We ran GGA-PBEsol on NiTiGe (space group Pnma) and found that its mean atomic volume is 13.5 A^3/atom.

When Nb₄Ta₃ZrN₈ (space group P3m1) (biaxially strained by -0.5% in the (0001) plane) is calculated with PET-MAD-S 1.6 (machine-learned potential), the mean atomic volume is 10.7 A^3/atom.